Calculated properties

[r²SCAN+U shifted to the HSE06 gap] Ni2 O7 S1 [Pmn2₁, orthorhombic]: refractive index extrapolated to infinite wavelength = 1.86, high-frequency dielectric constant ε∞ = 3.45, index of refraction at 589 nm = 1.89, optical birefringence (λ → ∞) = 0.146, birefringence Δn at 589 nm = 0.156, Abbe number = 30
[DFT-r2SCAN] B6 Rh1 Zr2 [Pbam, orthorhombic]: unscreened plasma energy of the conduction electrons = 2.45 eV, smallest principal Drude plasma energy ħω_p = 2.13 eV, lowest plasmon frequency = 20.70 eV, total solar absorptance of an opaque surface = 45 %, visible light transmission (VLT) through a 10 nm film = 27 %, hyperbolic bandwidth = 0.00 eV